Relaxed structures from a DFT study of In on B's site at the B core of the 30° Shockley partial in BAs (F-43m)

They can include metastable forms and reference structures, such as a clean host or a free molecule. Learned potentials proposed many of the starting structures, and made any amorphous part.

The defect in the dipole's cell (As288B287In, charge +2), relaxed in r2SCAN:
576
Lattice="18.0959 -16.6167 0.8433 17.1672 16.6167 -0.6945 0 0 13.5337" pbc="T T T"
As 10.554 7.946 -0.265
B 12.531 8.623 -0.166
B 24.254 8.644 -0.213
B 14.575 3.105 -0.056
As 14.525 5.177 -0.114
As 20.394 5.18 -0.093
B 16.48 5.864 -0.093
B 22.333 5.878 -0.137
As 16.463 7.938 -0.108
As 22.314 7.941 -0.149
B 18.418 8.624 -0.104
As 12.553 10.703 -0.142
As 18.426 10.697 -0.081
B 14.528 11.39 -0.087
B 20.377 11.385 -0.101
As 18.503 2.414 -0.018
B 20.439 3.109 -0.043
As 14.591 13.466 -0.012
As 20.407 13.457 -0.046
B 16.562 14.166 0.006
As 16.656 -0.351 0.09
B 12.797 0.334 0.078
B 18.586 0.341 0.071
B 22.636 -2.42 0.236
As 10.905 -0.384 0.151
B 10.939 -2.469 0.256
As 24.702 -5.869 0.385
B 9.05 -5.299 0.4
As 9.052 -3.279 0.395
As 26.673 -3.045 0.434
As 7.087 -5.93 0.495
B 26.677 -5.149 0.481
B 5.178 -2.469 0.603
As 5.235 -0.368 0.736
B 28.704 -2.388 0.765
B 3.354 0.356 0.822
As 34.812 -0.357 0.975
B 32.91 0.358 1.035
As 3.553 2.438 1.006
As 28.86 -0.302 1.133
B 5.556 3.113 1.081
As 5.597 5.191 1.158
B 29.12 3.184 1.294
As 29.142 5.237 1.324
B 7.582 5.853 1.322
B 9.567 8.654 1.393
As 9.649 2.366 1.499
As 27.179 2.537 1.496
As 11.564 5.17 1.496
As 23.311 5.205 1.549
B 25.234 5.951 1.466
As 13.519 7.938 1.54
As 25.228 7.987 1.462
B 11.607 3.091 1.565
B 23.346 3.135 1.595
As 17.465 5.176 1.609
B 13.529 5.861 1.559
B 19.412 5.866 1.598
As 19.393 7.935 1.584
B 15.483 8.625 1.58
B 21.339 8.624 1.554
As 15.5 10.701 1.606
As 21.34 10.687 1.572
B 17.461 11.391 1.621
As 8.097 -0.561 1.743
As 15.57 2.413 1.662
As 21.419 2.423 1.656
B 17.514 3.105 1.661
As 17.512 13.466 1.685
B 19.466 14.163 1.673
B 17.763 -13.47 1.843
As 13.742 -0.359 1.804
As 19.569 -0.35 1.778
As 25.38 -0.301 1.778
B 9.906 0.315 1.809
B 15.671 0.341 1.772
B 21.487 0.348 1.756
As 15.812 -14.168 1.859
As 17.806 -11.398 1.909
B 19.766 -10.711 1.926
B 15.867 -7.945 1.948
As 15.847 -5.876 1.937
B 17.793 -5.187 1.927
As 17.742 -3.115 1.878
B 13.836 -2.431 1.888
B 19.685 -2.424 1.878
B 13.919 -10.697 1.958
As 13.92 -8.633 1.978
As 19.781 -8.636 1.953
B 21.744 -7.953 1.996
As 21.733 -5.874 1.979
B 11.945 -5.207 1.992
B 23.696 -5.18 2.042
As 11.911 -3.14 1.951
As 23.657 -3.1 1.974
B 25.612 -2.366 2.033
As 25.695 -8.666 2.143
B 10.02 -7.972 2.081
As 10.013 -5.924 2.086
B 8.07 -2.567 2.077
As 27.678 -5.864 2.212
B 6.116 -5.248 2.21
As 6.13 -3.196 2.246
B 27.157 0.577 2.164
B 29.665 -5.201 2.373
As 29.71 -3.118 2.446
B 6.354 0.32 2.406
B 31.717 -2.443 2.518
As 2.407 -0.359 2.498
B 0.496 0.352 2.547
As 31.92 -0.356 2.684
B 30.033 0.346 2.757
As 6.559 2.388 2.767
As 30.088 2.451 2.925
B 28.169 5.924 3.036
B 8.579 3.029 3.094
B 26.207 3.295 3.146
As 8.58 5.138 3.058
As 26.202 5.302 3.136
As 10.554 7.948 3.118
B 10.555 5.851 3.152
B 22.332 5.882 3.248
As 22.315 7.945 3.236
B 12.529 8.631 3.214
B 24.256 8.649 3.175
As 12.547 10.717 3.235
As 12.617 2.403 3.306
As 24.321 2.46 3.285
B 14.57 3.101 3.33
B 20.438 3.113 3.34
As 14.523 5.174 3.27
As 20.393 5.182 3.292
B 16.478 5.863 3.292
As 16.464 7.936 3.276
B 18.419 8.625 3.28
As 18.43 10.698 3.302
B 14.523 11.395 3.295
B 20.383 11.387 3.282
As 20.424 13.46 3.335
B 24.353 0.367 3.41
As 18.503 2.416 3.366
As 14.575 13.472 3.366
B 16.548 14.167 3.387
As 18.717 -14.173 3.525
B 20.688 -13.474 3.548
As 16.663 -0.351 3.472
As 22.462 -0.339 3.468
B 12.738 0.334 3.483
B 18.588 0.342 3.453
B 14.856 -13.464 3.57
As 14.885 -11.394 3.63
As 20.739 -11.401 3.618
B 16.835 -10.706 3.61
As 16.844 -8.634 3.635
B 18.798 -7.947 3.64
As 18.781 -5.875 3.628
B 14.867 -5.19 3.628
As 14.821 -3.121 3.582
As 20.686 -3.115 3.594
B 10.925 -2.456 3.644
B 16.755 -2.424 3.557
B 22.634 -2.409 3.618
As 10.807 -0.391 3.557
B 22.714 -10.723 3.681
As 11.003 -8.647 3.746
As 22.734 -8.64 3.703
B 12.944 -7.949 3.681
As 12.928 -5.887 3.672
B 20.736 -5.187 3.65
B 24.708 -7.954 3.8
As 24.712 -5.858 3.766
B 9.025 -5.232 3.791
As 9.013 -3.166 3.789
As 26.702 -3.036 3.803
As 7.082 -5.917 3.883
B 26.689 -5.142 3.855
B 5.21 -2.473 3.984
B 27.23 0.57 4
B 28.74 -2.396 4.128
As 5.355 -0.387 4.095
B 3.433 0.346 4.176
As 34.774 -0.355 4.364
As 28.999 -0.322 4.394
B 32.854 0.352 4.411
As 3.569 2.432 4.381
B 5.564 3.108 4.454
As 5.603 5.189 4.536
B 29.14 3.192 4.64
As 27.214 2.523 4.719
As 29.148 5.239 4.696
B 7.585 5.853 4.703
B 25.24 5.935 4.849
As 25.231 7.978 4.849
B 9.567 8.658 4.776
As 9.622 2.357 4.889
As 11.557 5.165 4.881
As 23.311 5.204 4.932
B 13.525 5.859 4.941
As 13.516 7.938 4.92
B 21.337 8.623 4.94
As 25.519 -0.281 5.02
As 15.572 2.414 5.044
As 21.419 2.424 5.039
B 11.594 3.082 4.951
B 17.515 3.106 5.044
B 23.343 3.137 4.975
As 17.465 5.177 4.993
B 19.411 5.867 4.982
As 19.392 7.935 4.969
B 15.482 8.624 4.962
As 15.499 10.701 4.985
As 21.337 10.685 4.959
B 17.462 11.391 5.001
B 19.47 14.164 5.048
B 15.678 0.342 5.144
B 21.485 0.35 5.134
As 17.512 13.466 5.06
As 15.799 -14.172 5.241
B 17.756 -13.471 5.229
As 13.757 -0.359 5.17
As 19.567 -0.349 5.163
B 9.798 0.303 5.248
As 17.802 -11.398 5.293
B 13.921 -10.694 5.337
B 19.764 -10.709 5.31
As 19.781 -8.633 5.336
B 15.867 -7.944 5.331
As 15.848 -5.875 5.321
B 17.793 -5.186 5.31
As 11.914 -3.142 5.327
As 17.743 -3.115 5.262
As 23.676 -3.082 5.348
B 13.838 -2.431 5.266
B 19.684 -2.422 5.26
As 13.922 -8.632 5.361
B 21.747 -7.947 5.379
As 10.015 -5.929 5.449
As 21.74 -5.867 5.36
B 11.946 -5.209 5.369
B 23.707 -5.168 5.421
B 25.645 -2.347 5.389
As 25.697 -8.663 5.524
B 10.021 -7.977 5.45
B 8.044 -2.559 5.546
As 27.677 -5.858 5.594
B 6.109 -5.249 5.601
As 6.116 -3.203 5.649
B 29.662 -5.197 5.758
As 29.705 -3.114 5.833
B 6.24 0.339 5.849
B 31.704 -2.438 5.905
As 8.038 -0.556 5.912
As 2.435 -0.359 5.851
B 0.522 0.353 5.899
As 31.852 -0.346 6.079
B 29.916 0.371 6.147
As 6.533 2.4 6.162
As 30.05 2.458 6.305
As 8.574 5.14 6.444
B 28.173 5.913 6.413
B 8.569 3.035 6.482
B 26.254 3.161 6.486
As 26.229 5.227 6.495
B 10.552 5.852 6.536
As 10.553 7.949 6.501
As 24.34 2.446 6.649
B 22.332 5.877 6.631
As 22.314 7.941 6.619
B 12.53 8.627 6.594
B 24.253 8.648 6.552
As 12.551 10.708 6.611
B 24.452 0.379 6.712
As 12.626 2.405 6.686
As 18.503 2.415 6.75
B 14.575 3.105 6.712
B 20.439 3.111 6.724
As 14.524 5.178 6.653
As 20.393 5.181 6.675
B 16.479 5.866 6.675
As 16.462 7.939 6.661
B 18.417 8.626 6.665
As 18.425 10.698 6.687
B 14.526 11.393 6.674
B 20.376 11.385 6.667
As 14.585 13.47 6.74
As 20.405 13.457 6.722
As 22.517 -0.337 6.808
B 12.796 0.335 6.847
B 18.581 0.341 6.836
B 16.558 14.168 6.763
As 18.724 -14.173 6.901
B 20.694 -13.476 6.924
B 16.752 -2.424 6.94
As 10.904 -0.384 6.92
As 16.653 -0.351 6.857
B 14.837 -13.47 6.953
As 14.878 -11.397 7.012
As 20.742 -11.402 6.998
B 16.831 -10.708 6.993
As 16.843 -8.635 7.018
B 18.798 -7.947 7.022
As 18.784 -5.873 7.009
B 14.863 -5.19 7.012
B 20.74 -5.185 7.031
As 14.817 -3.119 6.966
As 20.692 -3.11 6.971
B 10.938 -2.469 7.024
B 22.644 -2.408 6.99
B 22.716 -10.726 7.061
As 10.998 -8.647 7.127
As 22.736 -8.641 7.084
B 12.942 -7.952 7.064
As 12.923 -5.887 7.056
As 24.711 -5.856 7.148
B 24.708 -7.954 7.182
B 9.05 -5.299 7.167
B 26.685 -5.138 7.239
As 9.052 -3.278 7.163
As 26.693 -3.028 7.188
As 7.086 -5.927 7.262
B 5.177 -2.468 7.371
B 28.719 -2.395 7.521
As 5.233 -0.367 7.504
B 3.352 0.356 7.588
As 34.812 -0.354 7.718
B 32.909 0.357 7.749
As 28.918 -0.316 7.827
As 3.552 2.438 7.773
B 5.555 3.113 7.848
As 5.597 5.191 7.924
B 29.125 3.18 8.043
As 29.144 5.234 8.085
B 7.582 5.854 8.088
As 27.183 2.543 8.19
B 25.245 5.933 8.201
As 25.233 7.975 8.213
B 9.565 8.658 8.159
As 9.648 2.367 8.266
B 11.606 3.092 8.332
As 11.563 5.171 8.262
As 23.32 5.196 8.309
B 13.527 5.864 8.325
As 13.516 7.942 8.305
B 15.481 8.629 8.347
B 21.34 8.623 8.322
As 21.34 10.687 8.34
As 25.376 -0.312 8.441
As 15.571 2.414 8.43
As 21.431 2.421 8.416
B 17.515 3.104 8.428
B 23.362 3.124 8.354
As 17.466 5.176 8.377
B 19.413 5.865 8.366
As 19.393 7.935 8.352
As 15.495 10.706 8.371
B 17.457 11.394 8.387
As 17.504 13.469 8.449
B 19.461 14.165 8.439
As 8.096 -0.561 8.513
As 19.584 -0.35 8.53
B 15.672 0.342 8.54
B 21.513 0.348 8.493
B 27.191 0.545 8.469
As 15.805 -14.17 8.615
B 17.759 -13.47 8.607
As 17.745 -3.114 8.642
B 19.69 -2.423 8.639
As 13.743 -0.359 8.572
B 9.905 0.315 8.578
As 17.805 -11.398 8.673
B 13.918 -10.698 8.721
B 19.765 -10.712 8.691
As 13.921 -8.634 8.743
As 19.781 -8.636 8.718
B 15.867 -7.945 8.713
As 15.848 -5.876 8.702
As 21.735 -5.873 8.743
B 17.795 -5.186 8.691
As 11.911 -3.141 8.717
As 23.658 -3.097 8.731
B 13.836 -2.431 8.655
B 10.022 -7.976 8.843
B 21.745 -7.952 8.761
B 11.945 -5.208 8.758
B 23.699 -5.177 8.804
B 8.069 -2.567 8.845
B 25.612 -2.365 8.778
As 25.695 -8.664 8.907
As 10.014 -5.927 8.851
As 27.676 -5.858 8.976
B 6.116 -5.249 8.978
As 6.129 -3.197 9.014
B 29.669 -5.215 9.132
As 29.725 -3.143 9.199
B 6.351 0.32 9.175
B 31.725 -2.44 9.278
As 2.398 -0.358 9.262
B 0.483 0.352 9.307
As 31.971 -0.351 9.411
B 30.092 0.343 9.474
As 6.558 2.388 9.534
As 30.077 2.452 9.694
As 8.579 5.138 9.825
B 28.175 5.923 9.799
B 8.578 3.03 9.861
B 26.218 3.295 9.895
As 26.203 5.305 9.88
B 10.553 5.852 9.919
As 10.553 7.95 9.885
B 24.262 8.635 9.936
As 14.522 5.176 10.037
B 22.341 5.874 10.012
As 16.463 7.938 10.043
As 22.318 7.939 10.001
B 12.528 8.631 9.982
B 18.418 8.626 10.047
As 12.546 10.715 10.005
B 20.382 11.388 10.049
As 12.617 2.403 10.073
As 18.51 2.415 10.131
As 24.333 2.45 10.056
B 14.57 3.102 10.097
B 20.448 3.107 10.105
As 20.399 5.178 10.057
B 16.478 5.864 10.058
As 18.428 10.7 10.068
B 14.52 11.399 10.065
As 14.572 13.479 10.139
As 20.42 13.461 10.102
As 16.673 -0.35 10.236
As 22.464 -0.346 10.215
B 18.605 0.342 10.215
B 24.365 0.345 10.156
B 16.545 14.169 10.157
As 18.711 -14.173 10.289
B 14.849 -13.466 10.336
B 20.684 -13.476 10.314
As 14.823 -3.119 10.348
B 16.759 -2.423 10.322
As 10.808 -0.391 10.324
B 12.738 0.334 10.25
As 14.886 -11.391 10.395
As 20.737 -11.403 10.384
B 16.836 -10.707 10.375
B 22.712 -10.725 10.446
As 16.844 -8.633 10.401
B 12.947 -7.948 10.447
B 18.797 -7.949 10.405
As 12.93 -5.886 10.438
As 18.78 -5.876 10.393
B 14.869 -5.189 10.394
B 20.735 -5.193 10.415
As 20.684 -3.118 10.357
B 10.925 -2.457 10.411
B 22.633 -2.422 10.38
As 11.005 -8.646 10.51
As 22.732 -8.642 10.469
As 24.706 -5.862 10.533
B 24.706 -7.957 10.565
As 7.085 -5.926 10.647
B 9.027 -5.235 10.556
B 26.684 -5.138 10.623
As 9.014 -3.169 10.555
As 26.69 -3.025 10.579
In 27.232 0.452 10.714
B 5.207 -2.474 10.751
B 28.796 -2.464 10.909
As 5.349 -0.387 10.862
B 3.424 0.346 10.943
As 34.771 -0.353 11.137
As 3.565 2.431 11.148
As 29.402 -0.509 11.191
B 32.849 0.352 11.188
B 5.561 3.107 11.22
As 5.601 5.188 11.303
B 29.162 3.241 11.43
As 29.174 5.276 11.468
B 7.583 5.852 11.47
B 9.564 8.656 11.544
As 27.204 2.757 11.595
As 11.557 5.165 11.647
B 25.247 5.922 11.62
As 25.235 7.969 11.616
As 9.622 2.357 11.656
B 11.594 3.082 11.717
B 23.353 3.127 11.747
As 23.316 5.197 11.701
B 13.525 5.859 11.708
B 19.414 5.864 11.747
As 13.516 7.939 11.689
As 19.393 7.933 11.734
B 15.481 8.625 11.729
B 21.339 8.621 11.704
As 21.337 10.683 11.724
As 15.574 2.414 11.809
As 21.425 2.421 11.808
B 17.518 3.104 11.809
As 17.467 5.176 11.758
As 15.498 10.703 11.753
B 17.461 11.392 11.769
As 17.511 13.467 11.83
B 19.468 14.164 11.816
As 13.761 -0.359 11.936
As 19.58 -0.35 11.931
B 15.684 0.341 11.909
B 21.507 0.347 11.907
As 15.794 -14.172 12.011
B 17.751 -13.474 11.997
As 17.745 -3.113 12.028
B 13.84 -2.432 12.032
B 19.689 -2.423 12.028
As 25.274 -0.419 11.953
B 9.798 0.303 12.014
As 17.799 -11.401 12.06
B 13.94 -10.672 12.105
B 19.76 -10.715 12.076
As 13.931 -8.617 12.128
As 19.775 -8.642 12.103
B 21.736 -7.963 12.146
B 15.874 -7.936 12.098
As 15.851 -5.87 12.088
As 21.722 -5.89 12.128
B 11.947 -5.21 12.136
B 17.797 -5.184 12.077
As 11.915 -3.142 12.093
As 23.634 -3.145 12.123
B 10.023 -7.979 12.217
As 10.015 -5.93 12.215
B 23.679 -5.21 12.191
B 25.58 -2.439 12.19
As 25.694 -8.666 12.291
B 8.044 -2.56 12.311
As 27.672 -5.86 12.366
B 6.111 -5.254 12.365
As 6.116 -3.206 12.413
B 29.662 -5.22 12.543
As 29.717 -3.147 12.636
As 2.429 -0.358 12.623
B 6.239 0.338 12.614
B 31.711 -2.442 12.695
As 8.038 -0.557 12.676
B 0.512 0.353 12.677
As 31.884 -0.346 12.907
As 6.533 2.4 12.928
B 29.945 0.377 12.995
As 30.053 2.469 13.088
B 8.568 3.034 13.249
As 8.574 5.139 13.211
B 28.175 5.922 13.191
B 26.23 3.204 13.345
As 26.216 5.26 13.312
B 10.552 5.85 13.303
As 24.329 2.446 13.439
As 12.627 2.404 13.452
As 22.486 -0.343 13.631
B 24.403 0.376 13.597
As 18.721 -14.173 13.67
B 14.841 -13.468 13.728
B 20.692 -13.478 13.692
As 14.818 -3.118 13.733
As 20.684 -3.116 13.745
B 16.754 -2.424 13.707
As 14.882 -11.392 13.783
As 20.74 -11.405 13.765
B 16.834 -10.708 13.762
B 22.714 -10.729 13.829
As 16.843 -8.634 13.786
B 12.944 -7.948 13.833
B 18.797 -7.949 13.791
As 12.924 -5.884 13.824
As 18.78 -5.875 13.779
B 14.865 -5.188 13.779
B 20.735 -5.191 13.801
As 10.998 -8.639 13.898
As 22.731 -8.646 13.852
B 24.705 -7.962 13.951
